{"compound": "the reaction Rh(CH2CHCH2)* → Rh* + CH2CHCH2* on Al/Rh-terminated RhAl(110) precovered with 3.0 Cl per nm²", "system": "1.01 nm² cell", "method": "r²SCAN+rVV10//rev-vdW-DF2", "remark": "this method puts whole depositions too far uphill; the layer rearranges into a higher form than its reference, and a lower one may exist", "ΔE_rxn (species adsorbed separately) [eV]": 0.13}
{"compound": "surface reaction Si2H6(ads) + F(ads) → SiH3SiH2(ads) + HF(ads) on Ru(0001) bearing 11.8 preadsorbed F per nm²", "system": "1.02 nm² of surface per periodic cell", "method": "r²SCAN+rVV10//rev-vdW-DF2", "remark": "not checked against measurements; it may split as it lands; an adsorbed state may be short-lived", "ΔE_rxn (species adsorbed separately) [eV]": -1.71}
{"compound": "reaction Ni(tmeda)Cl2* + Al(CH3)2Cl* → Ni(tmeda)Cl* + Al(CH3)2Cl2* on Al-terminated Ni2Al3(10-11)", "system": "tmeda: tetramethylethylenediamine", "method": "r²SCAN+rVV10//rev-vdW-DF2", "remark": "this method puts whole depositions too far uphill", "ΔE_rxn (species adsorbed separately) [eV]": -0.30}
{"compound": "fluorine loss from adsorbed SiFN(CH3)2 (SiFN(CH3)2* → SiN(CH3)2* + F*) on the Mo/Si-terminated (110) slab of tetragonal MoSi2", "method": "rev-vdW-DF2", "remark": "not checked against measurements", "ΔE_rxn (species adsorbed separately) [eV]": 0.54}
{"compound": "reaction Ni(tmeda)(C2H5)Cl* + H* → Ni(tmeda)Cl* + C2H6* on Al-terminated NiAl(100)", "system": "tmeda: tetramethylethylenediamine", "method": "RPBE//rev-vdW-DF2", "remark": "this method puts whole depositions too far uphill; a bond is so stretched that an adsorbate may be little more than its pieces; a pose with a barely broken bond is lower", "ΔE_rxn (species adsorbed separately) [eV]": -2.17}
{"compound": "surface reaction CH3CCHC(a) → CH2CCHC(a) + H(a) on the Si termination of HfSi(210) (unit cell axes b < c < a)", "method": "rev-vdW-DF2", "remark": "not checked against measurements", "ΔE_rxn (species adsorbed separately) [eV]": 0.37}
{"compound": "formation of C* and OH* from CH* and O* on the Ir(100) facet", "method": "r²SCAN+rVV10//rev-vdW-DF2", "remark": "not checked against measurements", "ΔE_rxn (species adsorbed separately) [eV]": 0.00}
{"compound": "the reaction H2* + Cl* → HCl* + H* on Al-terminated RuAl(100) precovered with 5.6 Cl per nm²", "system": "1.07 nm² cell", "method": "RPBE//rev-vdW-DF2", "remark": "not checked against measurements; an adsorbed state may be short-lived; the search may have missed a lower arrangement of the layer", "ΔE_rxn (species adsorbed separately) [eV]": 0.53}
{"compound": "Al(C2H5)I2(ads) → Al(C2H5)I(ads) + I(ads) on Al/Cu-terminated θ-CuAl2(101)", "method": "rev-vdW-DF2", "remark": "this method puts whole depositions too far uphill", "ΔE_rxn (species adsorbed separately) [eV]": -0.06}
{"compound": "CH3N(CH)CH(ads) → CH3NCH(ads) + CH(ads) on Pt(111)", "method": "r²SCAN+rVV10//rev-vdW-DF2", "remark": "not checked against measurements", "ΔE_rxn (species adsorbed separately) [eV]": -0.59}
{"compound": "otherwise Cl-covered Si(001)-2×1", "system": "reaction F* + H* → HF(g) (recombinative desorption) at the two atoms of one dimer (Si-F and Ge-H), 2.36 nm² cell", "method": "RPBE//r²SCAN+rVV10", "remark": "not checked against measurements", "reaction energy to the separated products [eV]": 2.19, "reaction energy to the adsorbed products, before desorption [eV]": 2.12, "ΔE_des (gaseous product) [eV]": 0.07}
{"compound": "a-Ga2O3", "system": "reaction Ga-O + H2S → Ga-SH + H-O of one molecule with one Ga-O bond, a single typical 1.88 Å bond between the attacked Ga (bound to 4 O) and the leaving O (bound to 3 Ga, angles to the bond 123° and 136°)", "method": "rev-vdW-DF2 on r²SCAN+rVV10 geometries", "remark": "the same calculation in r2SCAN+rVV10 missed its lab check on reaction energies; a learned potential made the glass; other bonds change too; the search is unsure in glasses with a metal; the molecule falls apart with no barrier; includes a lasting rearrangement of the glass", "energy of the product minus that of the free molecule plus the empty glass [eV]": 1.84}